Simulation summary

* YCoGe2 (space group Cmcm): DFT (r2SCAN) (remark: not checked against measurements) electron-phonon coupling constant λ 0.403, transport electron-phonon coupling constant λ_tr (along a) 0.386, transport electron-phonon coupling constant λ_tr (along b) 0.409, transport electron-phonon coupling constant λ_tr (along c) 0.402, logarithmic average phonon energy ω_log 14.8 meV